## monoclinic HfO2 (P21/c), C on O's site, on the O site with 4 Hf neighbours at a mean 2.20 Å, net spin 0 μB at charge 0 and 1 μB at charge -1
r2SCAN + one-dimensional multiphonon theory with HSE06 coupling results
remark: one charge is never the lowest (negative U); the spin is unsure; a lower electronic state was found; the carrier changes its orbital on the way; one vibration describes it poorly; from an extrapolated curve; near or past the s-wave limit, so it only shows fast capture; such values missed their lab check badly, and real capture can be far faster
direct multiphonon electron capture cross-section at 300 K, charge state 0: 6.9e-15 cm²

## beta-silicon nitride, point defect Ir_{i}, N↑ − N↓ equivalent to 0 μB at q = -1 and 1 μB at q = -2
r2SCAN + one-dimensional multiphonon theory with HSE06 coupling results
remark: one charge is never the lowest (negative U); other routes probably dominate; such values missed their lab check badly, and real capture can be far faster
direct multiphonon electron capture cross-section at 300 K, charge state -1: 9.2e-22 cm²

## wurtzite GaN (P63mc), Pt on Ga's site, net spin 3 μB at charge 0 and 2 μB at charge -1
DD-r2SCAN + one-dimensional multiphonon theory with HSE06 coupling results
remark: the carrier changes its orbital on the way; from an extrapolated curve; such values missed their lab check badly, and real capture can be far faster
direct multiphonon electron capture cross-section at 300 K, charge state 0: 7.7e-16 cm²

## 4H-silicon carbide, point defect O_{C}, quasi-cubic (k) C site, total magnetic moment 1 μB for q = +1 and 0 μB for q = 0, metastable configuration for q = +1
HISS + one-dimensional multiphonon theory with HSE06 coupling results
remark: such values missed their lab check badly, and real capture can be far faster
σp (direct multiphonon, 300 K, q = 0): 1.4e-17 cm²

## diamond cubic Si (Fd-3m), Co on Si's site, net spin 1 μB at charge 0 and 2 μB at charge -1
HSE06 + one-dimensional multiphonon theory results
remark: may be a broken-symmetry spin state; from an extrapolated curve; other routes probably dominate; such values missed their lab check badly, and real capture can be far faster
direct multiphonon electron capture cross-section at 300 K, charge state 0: 2.1e-21 cm²
direct multiphonon electron capture cross-section at 150 K, charge state 0: 1e-23 cm²
direct multiphonon electron capture cross-section at 450 K, charge state 0: 5e-20 cm²
electron trapping coefficient at 300 K via direct multiphonon emission, trap charge state 0 prior to capture: 4.3e-14 cm³/s
Ea of the electron capture cross section around 300 K, defect initially in charge state 0: 0.21 eV
σp (direct multiphonon, 300 K, q = -1): 1.6e-18 cm²

## IGZO (InGaZnO4) (P2/m), point defect F_{i}, ordered cation arrangement, net magnetization 2 μB (q = +1), 1 μB (q = 0), local-minimum rather than ground-state structure for q = 0
HSE06 + one-dimensional multiphonon theory results
remark: the same atoms are lower as another defect; the carrier changes its orbital on the way; from an extrapolated curve; such values missed their lab check badly, and real capture can be far faster
σp (direct multiphonon, 300 K, q = 0): 1.7e-17 cm²
σp (direct multiphonon, 150 K, q = 0): 2e-18 cm²
σp (direct multiphonon, 450 K, q = 0): 4.2e-17 cm²
hole trapping coefficient at 300 K via direct multiphonon emission, trap charge state 0 prior to capture: 1.4e-10 cm³/s
Ea of the hole-capture cross-section σp(T) around 300 K (initial charge state q = 0): 0.07 eV